{"formula": "SnMg5Se4Te2", "sg": "P3m1", "xc": "DFT (r2SCAN)", "mean electron effective mass [electron masses]": 0.91}
{"formula": "CCl3F3Si", "sg": "C2/m", "case": "+1.6% uniaxial strain along [100]", "xc": "HSE06+D3", "longest distance from Cl to its first shell of neighbours [Å]": 2.009}
{"formula": "VCoGe", "sg": "I4mm", "xc": "DFT (LDA)", "density of states within about 0.2 eV of the Fermi level [states/eV per atom]": 0.710, "mean Fermi velocity [10⁵ m/s]": 1.938}
{"formula": "C14H18Au2Cl4N2", "sg": "C2/m", "xc": "rVV10", "hole mass (harmonic mean over directions) [m_e]": 1.259}